Simulation summary

| Formula | Space group | System | Theory | Vibrational energy ħω of S in the fixed host (lowest of three modes) [meV] | Vibrational energy ħω of S in the fixed host (middle of three modes) [meV] | Vibrational energy ħω of S in the fixed host (highest of three modes) [meV] |
|---|---|---|---|---|---|---|
| hexagonal Co (cobalt) | No. 194 | S interstitial (Sᵢ), ferromagnetic, energetically preferred site, S with 7 Co neighbors | RPBE | 37 | 53 | 57 |